r²SCAN run on Cd5HgS3Se3 (space group P3m1), Li substituting for Hg, 1 in 4 (remark: doubtful: the moment doesn't fit the electron count, so bands are partly filled on this k-mesh) finished: net magnetic moment of the simulation cell (spin only) = 0.556 Bohr magnetons, maximum local spin moment = 0.104 Bohr magnetons
rMS-RPBEl run on VAgSrO₄ (space group P2₁/m, No. 11), neutral vacancy on the silver sublattice, 28-site supercell finished: net magnetic moment of the simulation cell (spin only) = 0.999 Bohr magnetons, maximum local spin moment = 0.198 Bohr magnetons
WC run on cadmium stannate (space group Pbam, No. 55), substitutional molybdenum on the tin site, 1/4 substitution (remark: doubtful: the moment doesn't fit the electron count, so bands are partly filled on this k-mesh) finished: net magnetic moment of the simulation cell (spin only) = 1.519 Bohr magnetons, maximum local spin moment = 1.190 Bohr magnetons
r²SCAN run on Al₂In₄P₅As (space group Pmm2, No. 25), substitutional titanium on the aluminum site (site 1 of 2), 1/4 substitution (remark: doubtful) finished: net magnetic moment of the simulation cell (spin only) = 1.001 Bohr magnetons